Calculated properties

crystal; space group; case; theory; remark; result
4H-SiC; P63mc; In on Si's site, in its lowest form at each charge; HSE06; not checked against measurements; "change in defect formation energy at -1.5% volumetric strain under hydrostatic deformation, charge state 0 226 meV; change in defect formation energy at +1.5% volumetric strain under hydrostatic deformation, charge state 0 -220 meV; change in defect formation energy at -2% biaxial strain in the (001) plane for charge state 0 471 meV; change in defect formation energy at +2% biaxial strain in the (001) plane for charge state 0 -484 meV; strain-induced shift in formation energy for the lowest-energy defect orientation, uniaxial stress along [100], -1% strain, q = 0 56 meV; strain-induced shift in formation energy for the lowest-energy defect orientation, uniaxial stress along [100], +1% strain, q = 0 -136 meV"
β-Si3N4; P63/m; vacancy of N, in its lowest form at each charge; HSE06; "the supercell may bias an open shell's anisotropy; not checked against measurements"; "change in defect formation energy at -1.5% volumetric strain under hydrostatic deformation, charge state 0 -66 meV; change in defect formation energy at +1.5% volumetric strain under hydrostatic deformation, charge state 0 41 meV; change in defect formation energy at +2% biaxial strain in the (001) plane for charge state 0 10 meV; strain-induced shift in formation energy for the lowest-energy defect orientation, uniaxial stress along [100], -1% strain, q = 0 -128 meV"
fluorite-type cobalt disilicide; No. 225; Re_{Co} center; GGA-PBEsol; not checked against measurements; "ΔE_f at a hydrostatic volume change ΔV/V_0 = -1.5% 177 meV; ΔE_f at a hydrostatic volume change ΔV/V_0 = +1.5% -170 meV; formation energy shift under -2% in-plane biaxial strain on (001), energetically preferred orientation -37 meV; formation energy shift under +2% in-plane biaxial strain on (001), energetically preferred orientation -374 meV; ΔE_form (-1% strain, uniaxial stress ∥ [100], most stable orientation) -35 meV; ΔE_form (+1% strain, uniaxial stress ∥ [100], most stable orientation) -82 meV"
α-Ti; P63/mmc; Ni on Ti's site; GGA-PBEsol; this method missed its lab check; "ΔE_f at a hydrostatic volume change ΔV/V_0 = -1.5% -92 meV; ΔE_f at a hydrostatic volume change ΔV/V_0 = +1.5% 89 meV; change in defect formation energy at -2% biaxial strain in the (001) plane -138 meV; change in defect formation energy at +2% biaxial strain in the (001) plane 82 meV; strain-induced shift in formation energy, uniaxial stress along [100], ε = -1% -20 meV; strain-induced shift in formation energy, uniaxial stress along [100], ε = +1% 14 meV"
w-aluminium nitride; -; C_{N}-V_{N} complex, in its lowest form at each charge; HSE06; not checked against measurements; "change in defect formation energy at -1.5% volumetric strain under hydrostatic deformation, charge state 0 49 meV; change in defect formation energy at +1.5% volumetric strain under hydrostatic deformation, charge state 0 -60 meV; change in defect formation energy at -2% biaxial strain in the (001) plane for charge state 0 125 meV; change in defect formation energy at +2% biaxial strain in the (001) plane for charge state 0 -219 meV; strain-induced shift in formation energy for the lowest-energy defect orientation, uniaxial stress along [100], -1% strain, q = 0 18 meV; strain-induced shift in formation energy for the lowest-energy defect orientation, uniaxial stress along [100], +1% strain, q = 0 -39 meV"
baddeleyite-type hafnium dioxide; -; Al_{Hf}-H_{i} complex, in its lowest form at each charge; HSE06; not checked against measurements; "change in defect formation energy at -1.5% volumetric strain under hydrostatic deformation, charge state 0 -40 meV; change in defect formation energy at +1.5% volumetric strain under hydrostatic deformation, charge state 0 39 meV; change in defect formation energy at -2% biaxial strain in the (001) plane for charge state 0 -357 meV; change in defect formation energy at +2% biaxial strain in the (001) plane for charge state 0 179 meV; formation energy change ΔE_form of the defect in charge state 0 (uniaxial stress ∥ [100], -1% strain) -7 meV; formation energy change ΔE_form of the defect in charge state 0 (uniaxial stress ∥ [100], +1% strain) 9 meV"
HfZrO4 (hafnium zirconate); No. 7; N_{O} center, an ordered alloy, in its lowest form at each charge; HSE06; not checked against measurements; "ΔE_form at ε_vol = -1.5% (hydrostatic), q = +1, E_F at VBM 96 meV; ΔE_form at ε_vol = +1.5% (hydrostatic), q = +1, E_F at VBM -100 meV; formation energy at -2% (001) biaxial strain relative to the unstrained crystal, charge state +1, Fermi level at the valence band maximum 99 meV; formation energy at +2% (001) biaxial strain relative to the unstrained crystal, charge state +1, Fermi level at the valence band maximum -118 meV; formation energy change ΔE_form at the VBM for defect charge +1 (uniaxial stress ∥ [100], -1% strain) -20 meV; formation energy change ΔE_form at the VBM for defect charge +1 (uniaxial stress ∥ [100], +1% strain) 16 meV"
β-gallia; No. 12; Re_{Ga} center, in its lowest form at each charge; HSE06; "the supercell may bias an open shell's anisotropy; not checked against measurements"; "ΔE_form at ε_vol = -1.5% (hydrostatic), q = +3, E_F at VBM 105 meV; ΔE_form at ε_vol = +1.5% (hydrostatic), q = +3, E_F at VBM -110 meV; formation energy at -2% (001) biaxial strain relative to the unstrained crystal, charge state +3, Fermi level at the valence band maximum 124 meV; formation energy at +2% (001) biaxial strain relative to the unstrained crystal, charge state +3, Fermi level at the valence band maximum 108 meV; formation energy change ΔE_form at the VBM for defect charge +3 (uniaxial stress ∥ [100], -1% strain) -35 meV; formation energy change ΔE_form at the VBM for defect charge +3 (uniaxial stress ∥ [100], +1% strain) 35 meV"